Crystal, Case, Method, Remark, Result
"a 2-atom Pt cluster on 4H-SiC(0001), with one H on each top Si atom", "lowest form found, including any reaction with the surface", r2SCAN+rVV10, "it reacts with the surface, and a lower structure may well be missing", "shortest Pt-Pt internuclear distance in the cluster 2.61 angstrom; nearest-neighbour distance to surface H 1.55 angstrom; Bader net charge on the supported cluster (positive = electron-deficient) -1.29 e; sum of the Hirshfeld spin moments of the cluster atoms 0.0 μ_B; binding energy of the cluster to the surface, relative to the free cluster in the same frozen geometry (positive if bound) 6.42 eV"
Pt_4 cluster on monolayer WS2, "lowest-energy 2D structure, lying flat", r2SCAN+rVV10, -, "shortest Pt-Pt internuclear distance in the cluster 2.58 angstrom; nearest-neighbour distance to surface S 2.18 angstrom; Bader net charge on the supported cluster (positive = electron-deficient) -0.05 e; sum of the Hirshfeld spin moments of the cluster atoms 1.5 μ_B; binding energy of the cluster to the surface, relative to the free cluster in the same frozen geometry (positive if bound) 3.67 eV"
Pt_2 cluster on monolayer MoS2, most stable isomer not lying flat on the surface, r2SCAN+rVV10, -, "shortest Pt-Pt internuclear distance in the cluster 2.36 angstrom; nearest-neighbour distance to surface S 2.36 angstrom; Bader net charge on the supported cluster (positive = electron-deficient) -0.02 e; sum of the Hirshfeld spin moments of the cluster atoms 1.6 μ_B; binding energy of the cluster to the surface, relative to the free cluster in the same frozen geometry (positive if bound) 2.19 eV"
Pt cluster with 3 atoms on Cu(100), "lowest-energy 2D structure, lying flat", r2SCAN+rVV10, -, "shortest Pt-Pt internuclear distance in the cluster 2.56 angstrom; nearest-neighbour distance to surface Cu 2.47 angstrom; Bader net charge on the supported cluster (positive = electron-deficient) -1.29 e; sum of the Hirshfeld spin moments of the cluster atoms 0.0 μ_B; binding energy of the cluster to the surface, relative to the free cluster in the same frozen geometry (positive if bound) 11.44 eV"
Pt cluster with 3 atoms on Co(0001), "lowest-energy 2D structure, lying flat", RPBE, -, "shortest Pt-Pt internuclear distance in the cluster 2.63 angstrom; nearest-neighbour distance to surface Co 2.43 angstrom; Bader net charge on the supported cluster (positive = electron-deficient) -1.20 e; sum of the Hirshfeld spin moments of the cluster atoms 1.4 μ_B; binding energy of the cluster to the surface, relative to the free cluster in the same frozen geometry (positive if bound) 8.70 eV"
6-atom Pt cluster on the bare TaC(100) surface, "lowest-energy 2D structure, lying flat", r2SCAN+rVV10, -, "shortest Pt-Pt internuclear distance in the cluster 2.74 angstrom; nearest-neighbour distance to surface C 1.98 angstrom; Bader net charge on the supported cluster (positive = electron-deficient) -2.44 e; sum of the Hirshfeld spin moments of the cluster atoms 0.0 μ_B; binding energy of the cluster to the surface, relative to the free cluster in the same frozen geometry (positive if bound) 18.78 eV"
2-atom Pt cluster on the bare AlN(10-10) surface, "lowest-energy 2D structure, lying flat", r2SCAN+rVV10, -, "shortest Pt-Pt internuclear distance in the cluster 2.52 angstrom; nearest-neighbour distance to surface N 2.09 angstrom; Bader net charge on the supported cluster (positive = electron-deficient) -0.74 e; sum of the Hirshfeld spin moments of the cluster atoms 1.6 μ_B; binding energy of the cluster to the surface, relative to the free cluster in the same frozen geometry (positive if bound) 5.78 eV"
Pt cluster with 2 atoms on Ag(111), most stable isomer not lying flat on the surface, r2SCAN+rVV10, -, "shortest Pt-Pt internuclear distance in the cluster 2.35 angstrom; nearest-neighbour distance to surface Ag 2.56 angstrom; Bader net charge on the supported cluster (positive = electron-deficient) -0.47 e; sum of the Hirshfeld spin moments of the cluster atoms 1.1 μ_B; binding energy of the cluster to the surface, relative to the free cluster in the same frozen geometry (positive if bound) 2.94 eV"
a 4-atom Pt cluster on bare β-Si3N4(0001), lowest flat-lying form, r2SCAN+rVV10, "the surface is metastable, as it has a lower form", "shortest Pt-Pt internuclear distance in the cluster 2.59 angstrom; nearest-neighbour distance to surface N 1.96 angstrom; Bader net charge on the supported cluster (positive = electron-deficient) -1.19 e; sum of the Hirshfeld spin moments of the cluster atoms 0.0 μ_B; binding energy of the cluster to the surface, relative to the free cluster in the same frozen geometry (positive if bound) 15.21 eV"
Pt_4 cluster on monolayer WSe2, "lowest-energy 2D structure, lying flat", r2SCAN+rVV10, -, "shortest Pt-Pt internuclear distance in the cluster 2.55 angstrom; nearest-neighbour distance to surface Se 2.34 angstrom; Bader net charge on the supported cluster (positive = electron-deficient) -0.33 e; sum of the Hirshfeld spin moments of the cluster atoms 1.6 μ_B; binding energy of the cluster to the surface, relative to the free cluster in the same frozen geometry (positive if bound) 2.99 eV"